First-principles data

Mn2O3 (space group Pbca) / r2SCAN+U / average Bader volume of Mn 8.4 Å^3 / average Bader volume of O 12.1 Å^3
tetragonal Ti$_3$Au$_4$In (space group P4/mmm, No. 123) / r2SCAN meta-GGA / average Bader volume of Ti 10.9 Å^3 / average Bader volume of Au 22.7 Å^3 / average Bader volume of In 17.6 Å^3
rhombohedral Mn$_4$SnS$_8$ (space group R$\bar{3}$m, No. 166) / r2SCAN meta-GGA / average Bader volume of Mn 9.6 Å^3 / average Bader volume of Sn 19.1 Å^3 / average Bader volume of S 26.2 Å^3
monoclinic Sc$_3$SbS (space group C2/c, No. 15) / r2SCAN meta-GGA / average Bader volume of Sc 15.3 Å^3 / average Bader volume of Sb 39.3 Å^3 / average Bader volume of S 24.2 Å^3